We ran DFT-PBEsol on NaSc2BiO6 (R3) and found that its Hill-averaged shear modulus GH is 56.98 GPa, its Young's modulus (Voigt–Reuss–Hill average) is 147.8 GPa, its elastic stiffness constant C11 is 215.8 GPa, its elastic stiffness constant C12 is 102.9 GPa and its elastic stiffness constant C13 is 71.91 GPa.

When Zr5Cr (Cmmm) is calculated with PBEsol+SOC, the density of states within about 0.2 eV of the Fermi energy is 1.596 states/eV per atom, the largest on-site spin moment is 1.950 μ_B and the maximum absolute local orbital moment is 0.041 μ_B.

We ran BEEF-vdW on GaAl3N4 (R3m) (+2% biaxial strain in the (0001) plane) and found that its strain energy Es is 11.96 meV atom⁻¹ and its average in-plane normal stress (+ tensile, − compressive) is 8.547 GPa.

When Ni2SnPbO6 (R3) is calculated with r²SCAN+rVV10, the average volume per atom is 11.4 Å³ per atom.

We ran DFT-PBEsol on MgGa2SiN4 (I-42m) ((001) plane strained biaxially by -1.5%) and found that its average volume per atom is 10.8 Å³ per atom.

We ran SG4 on ScZr2MgN (P4/mmm) and found that its elastic stiffness constant C33 is 204.9 GPa, its elastic stiffness constant C44 is 83.56 GPa, its ν (Hill average) is 0.223, its longitudinal acoustic velocity (polycrystalline average) is 6.875 km/s, its transverse elastic wave velocity in the polycrystal is 4.104 km/s and its θD^el is 516.7 K.

We ran DFT-PBEsol on CuInTeS (Cc) and found that its Hill-averaged shear modulus GH is 23.26 GPa, its Young's modulus (Voigt–Reuss–Hill average) is 61.96 GPa, its highest zone-center phonon frequency of the computed cell is 295.4 1/cm, its E_mix (ref. CuInS2 and CuInTe2, both I-42d) is 20.96 meV atom⁻¹, its ν (Hill average) is 0.332 and its longitudinal acoustic velocity (polycrystalline average) is 4.042 km/s.

When Mn3Ge (P63/mmc) is calculated with vdW-DF2, the computed electronic band gap is 0.00 eV. When Mn3Ge (phase not stated) is measured, the band gap is 0 eV (a metal, no gap).

When ordered MgS0.4Te0.6 (I-4m2) is calculated with rMS-RPBEl, the average volume per atom is 29.8 Å³ per atom.

When ordered NbRhSb0.25As0.75 (P-43m) is calculated with SOGGA, the density of states within about 0.4 eV of the Fermi energy is 0.963 states/eV per atom.

When Ce2O2Se (P-3m1) (on the lattice of Ce2O2S) is calculated with DFT (r2SCAN) (remark: doubtful: the cell isn't fully relaxed), the density of states within about 0.2 eV of the Fermi energy is 0.965 states/eV per atom, the spin polarization ratio near the Fermi energy is 99.51 % and the largest on-site spin moment is 0.898 μ_B.

When CaAuZn2Sn (I4mm) (with the lattice vectors of CaAuZn2Ge) is calculated with DFT-PBEsol, the computed electronic band gap is 0.00 eV.

When K2YBiTe4 (P2/m) is calculated with hybrid DFT (HSE06), the computed electronic band gap is 2.20 eV.

We ran r²SCAN+D3(BJ)-ATM+SOC on Hg2AsI2 (P-1) (at 4 GPa) and found that its computed electronic band gap is 1.06 eV.

We ran DFT (r2SCAN) on MgAs4O8 (P-1) (remark: doubtful: two programs disagree under PBEsol) and found that its lattice parameter c is 7.102 Å.

We ran DFT-PBEsol on Li2ScBO4 (I-4) and found that its compression modulus is 101 GPa.

We ran rev-vdW-DF2 on SrIr3Ga2 (P6/mmm) and found that its elastic stiffness constant C44 is 77.64 GPa, its ν (Hill average) is 0.295, its longitudinal acoustic velocity (polycrystalline average) is 4.565 km/s, its transverse elastic wave velocity in the polycrystal is 2.462 km/s and its θD^el is 312.7 K.

We ran PET-OMat-S (machine-learned potential) on AlGaTe3 (Cc) (-2% biaxial strain in the (100) plane) and found that its wavenumber of the lowest-lying optical phonon at the Brillouin zone centre (negative if imaginary) is 34.84 1/cm.

We ran DFT-PBEsol on ZrPt2Cu (I4/mmm) and found that its elastic stiffness constant C13 is 174.0 GPa, its elastic stiffness constant C33 is 320.8 GPa, its elastic stiffness constant C44 is 97.89 GPa, its direction-averaged ωp is 4.842 eV, its in-plane Drude plasma frequency is 4.372 eV and its c-axis Drude plasma frequency is 5.667 eV.

We ran PET-OMAD-S (machine-learned potential) on PdSn2 (Fm-3m) ([001] axis strained uniaxially by +1.5%) and found that its wavenumber of the lowest-lying optical phonon at the Brillouin zone centre (negative if imaginary) is 121.5 1/cm.

We ran HISS on CoPdNi4 (Cmmm) (remark: doubtful: the cell isn't fully relaxed) and found that its average volume per atom is 12.9 Å³ per atom.

We ran HSE06+D3(BJ) on VOCl2Br (C2/m) (with the lattice vectors of TaOCl2Br) and found that its computed lowest direct band-gap energy E_dir is 2.068 eV.

We ran DFT-PBEsol on AgCu (Pm-3m) (with the lattice vectors of PdCu) and found that its density of states within about 0.2 eV of the Fermi energy is 0.269 states/eV per atom, its avg. Fermi velocity vF is 13.02 10⁵ m/s, its direction-averaged ωp is 9.399 eV and its ⟨ρλ⟩ (orientational average) is 7.015 10⁻¹⁶ Ω m².

We ran SCAN+rVV10 on HfPbSe3Te (P3m1) and found that its density of states within about 0.2 eV of the Fermi energy is 0.181 states/eV per atom.